First-principles data

PBEsol run on NbTa₃Ti₂W₆ in Immm, No. 71 finished: bulk modulus = 241 GPa
r2SCAN run on In3AlGa2P6 in C2/m finished: bulk modulus = 91 GPa